rhombohedral As2Te3, palladium replacing tellurium (3-fold site), 1/21 substitution
functional: rVV10
substitutional energy: 0.2 eV